Calculated properties

CCSD(T)//ωB97X-D3(BJ) run on gas-phase dissociative ionization e⁻ + Mg(NH2)(OiPr) → Mg(OiPr)⁺ (rearranged) + NH2 + 2 e⁻ (remark: not checked against measurements) finished: thermochemical threshold at 0 K = 10.69 eV
rev-vdW-DF2 on r2SCAN+rVV10 geometries run on amorphous HfSiO4, reaction Hf-O + H2 → Hf-H + H-O of one molecule with one Hf-O bond, lowest found in a search over such bonds (remark: the same calculation in r2SCAN+rVV10 missed its lab check on reaction energies; a learned potential made the glass; the search is unsure in glasses with a metal; the attacked bond doesn't fully break) finished: overall reaction energy from the free gas molecule and guest-free glass to the product (negative if downhill) = 0.23 eV
rev-vdW-DF2 run on Cu_6 adsorbed on pristine β-Si3N4(0001), most stable structure located, not reacted with the substrate (remark: the same calculation in r2SCAN+rVV10 missed its lab check; the program warned about an electronic state; the surface is metastable, as it has a lower form) finished: E_(N−1) + E1 − EN (adsorbed clusters and isolated adatom) = 0.16 eV
transition-state theory on optB88-vdW//r2SCAN+rVV10 (no better than guessing on published processes) run on bare Ru(0001) surface relative to amorphous SiO2 with 4.1 OH nm⁻², initial uptake of tricarbonyl(trimethylenemethane)ruthenium after the inhibitor 2,2,6,6-tetramethyl-3,5-heptanedione (enol) (100 Pa; a full layer wherever it stays), precursor pressure at the surface 10 Pa (remark: r2SCAN+rVV10 missed its lab check on sticking probabilities; first steps on ideal surfaces, not a film's selectivity; one patch of a glass that a learned potential made; the reference surface relaxed to a lower form; the slab has a lower form; this approach missed its lab check on selectivity; uptake on Ru(0001) is rough; uptake on SiO2 is rough) finished: orders of magnitude by which uptake on Ru(0001) is faster than on SiO2 at 150 °C = -15.2
PBEsol on r2SCAN geometries run on an extra Li atom in hydrogenated amorphous silicon, with 10% H, charge +1, mean over cells (remark: not checked against measurements; a learned potential made the glass; a saddle is unconfirmed) finished: effective migration barrier over 10 Å, measured from the lowest site = 0.67 eV
ωB97M-V/C-PCM//B3LYP-D4 with no outer waters run on aqueous-phase reaction [Ni(C2H7NO)(H2O)4]²⁺ + C2H7NO → [Ni(C2H7NO)2(H2O)2]²⁺ + 2 H2O, ligand, in any protonation state: ethanolamine (remark: the same calculation in ωB97M-V/SMD missed its lab check) finished: log10 of the stability constant at 25 °C = 7.7
r2SCAN+rVV10//rev-vdW-DF2 run on the reaction cyclo[CH(CH2CH3)CH2CH2CH2CH2]* → cyclo[C(CH2CH3)CH2CH2CH2CH2]* + H* on Ru(10-15) (remark: the same calculation in rev-vdW-DF2 missed its lab check) finished: energy barrier for the surface reaction from the adsorbed initial state = 0.48 eV, ETS − E(gas-phase reactant) = -0.90 eV
ωB97M-V//ωB97X-D3(BJ) run on the gas-phase dissociation YI2(OH)⁻ → YI(OH)⁻ + I (remark: not checked against measurements) finished: fragmentation energy at 0 K = 3.89 eV
optB86b-vdW run on stack of α-In2Se3-type Ga2Se3 (fourfold side up), α-In2Se3-type Ga2Se3 (fourfold side down) and α-In2Se3-type Ga2Se3 (fourfold side down) (bottom to top) in AcBbA BaAcB AbBcA stacking, atomic planes listed from the bottom, A/B/C for anions and a/b/c for cations (remark: not checked against measurements; rough, as the gap is nearly or fully closed) finished: out-of-plane distance between the interfacial atomic planes of layers 1 and 2 from the bottom = 3.247 Å, out-of-plane distance between the interfacial atomic planes of layers 2 and 3 from the bottom = 3.163 Å
r²SCAN run on Mo atom dissolved interstitially in amorphous W39Si23N38, starting positions at the largest voids, after relaxation, mean over sites (remark: this method missed its lab check; a learned potential made the glass; the glass settled further at some sites; single hops understate the barrier to diffusion) finished: minimum single-hop barrier = 2.10 eV, E_sol at the TS of the minimum-barrier hop (vs. bulk Mo) = 2.20 eV
r²SCAN run on amorphous Ga2O3, Ga atom (with a share of the trapped electrons; neighbours O at 1.88, 1.94 and 1.95 Å; nearest metal Ga at 2.41 Å; 3.75 Å from the defect) at interstitial H (charge -1; as a hydroxyl; nearest metals Ga at 2.2 Å, Ga at 2.7 Å, Ga at 3.0 Å, Ga at 3.2 Å and Ga at 3.3 Å) (remark: not checked against measurements; a learned potential made the glass; metals trap two of the electrons, and in HSE06 such forms are almost never as stable as charge +1; includes a lasting rearrangement of the glass; without the cell's charged background, about 0.2 eV higher per unit of positive charge; with the core hole its sign may differ) finished: Ga 1s binding energy shift in the initial-state approximation, relative to the Ga mean in the pristine film = -0.34 eV, Ga 1s BE shift (initial state only, same atom, defective minus pristine) = -0.18 eV
HSE run on one Cl atom replacing one O atom in amorphous In-Ga oxide (In:Ga atomic ratio 1:1), O site originally coordinated by Ga (1.83 Å) and two In (2.09 and 2.10 Å) (remark: a learned potential made the glass; not checked against measurements; one site in one model) finished: O vacancy filling energy relative to ½Cl2 (q = 0 empty, q = +1 filled, EF at the CBM, negative if exothermic) = -1.73 eV, O vacancy filling energy relative to ½Cl2 (q = +2 empty, q = +1 filled, EF at the CBM, negative if exothermic) = -1.11 eV